DFT results

When the HfSiS/1L-HfS2 junction is calculated with r2SCAN+rVV10, the unrelaxed work of separation is 0.264 J/m², the spacing is 3.266 Å, the work function of the contact is 4.734 eV and the change of vacuum level on adding the sheet is 0.415 eV.
We ran r2SCAN+rVV10 on the Sn(100)/1L-ZrS2 junction and found that its unrelaxed work of separation is 0.470 J/m², its spacing is 3.066 Å, its work function of the contact is 4.168 eV and its change of vacuum level on adding the sheet is 1.115 eV.
We ran r2SCAN+rVV10 on the Ti2CCl2/1L-PdSe2 junction and found that its unrelaxed work of separation is 0.233 J/m², its spacing is 3.256 Å, its work function of the contact is 4.632 eV and its change of vacuum level on adding the sheet is 0.103 eV.
We ran r2SCAN+rVV10 on monolayer h-BN on Ir(111) and found that its unrelaxed work of separation is 0.464 J/m², its spacing is 3.415 Å, its work function of the contact is 5.634 eV and its change of vacuum level on adding the sheet is -0.856 eV.
We ran r2SCAN+rVV10 on monolayer ZrSe2 on Sn(100) and found that its unrelaxed work of separation is 0.443 J/m², its spacing is 3.136 Å, its work function of the contact is 4.228 eV and its change of vacuum level on adding the sheet is 0.911 eV.
We ran r2SCAN+rVV10 on the Pb(111)/1L-BiOCl junction and found that its unrelaxed work of separation is 0.294 J/m², its spacing is 3.344 Å, its work function of the contact is 3.804 eV and its change of vacuum level on adding the sheet is 0.525 eV.
When monolayer PbI2 on Cu3Au(111) is calculated with r2SCAN+rVV10, the unrelaxed work of separation is 0.399 J/m², the spacing is 3.006 Å, the work function of the contact is 5.000 eV and the change of vacuum level on adding the sheet is -0.897 eV.
We ran r2SCAN+rVV10 on the Bi(01-12)/1L-MoTe2 junction and found that its unrelaxed work of separation is 0.356 J/m², its work function of the contact is 4.155 eV and its change of vacuum level on adding the sheet is 0.038 eV.
When the Ni(111)/1L-Bi2Te3 junction is calculated with r2SCAN+rVV10, the unrelaxed work of separation is 1.421 J/m², the spacing is 2.195 Å, the work function of the contact is 5.026 eV and the change of vacuum level on adding the sheet is -0.547 eV.
When the Pb(100)/1L-PtTe2 junction is calculated with r2SCAN+rVV10, the unrelaxed work of separation is 0.524 J/m², the spacing is 2.881 Å, the work function of the contact is 3.943 eV and the change of vacuum level on adding the sheet is 0.582 eV.
We ran r2SCAN+rVV10 on the Cu(111)/1L-Bi2Te3 junction and found that its unrelaxed work of separation is 1.144 J/m², its spacing is 2.292 Å, its work function of the contact is 4.942 eV and its change of vacuum level on adding the sheet is -0.629 eV.
When the Pt(110)/1L-PbI2 junction is calculated with r2SCAN+rVV10 (remark: the sheet didn't stay whole), the unrelaxed work of separation is 1.352 J/m², the spacing is 2.462 Å, the work function of the contact is 5.426 eV and the change of vacuum level on adding the sheet is -0.598 eV.